{"formula": "a-InGaZnO₄ obtained at a quenching rate of 270 K ps⁻¹", "case": "O atom (bonded to 2 In and 2 Ga; 2.66 Å from the defect) at an O vacancy holding one H (charge +1; as H on metal; the missing O was bonded to 1 In and 3 Zn; nearest metals Zn at 1.9 Å, Zn at 2.3 Å, In at 2.6 Å, Zn at 2.9 Å and Ga at 3.2 Å)", "xc": "LAK on r2SCAN geometries", "remark": "such values missed their lab check; a learned potential made the glass; includes a lasting rearrangement of the glass", "quadrupole coupling C_Q of ¹⁷O [MHz]": 3.58}